When Hf₃RuZn₂ (space group P4/mmm) is calculated with MACE-MPA-0 (machine-learned potential), the energy of formation is -0.39 eV/atom.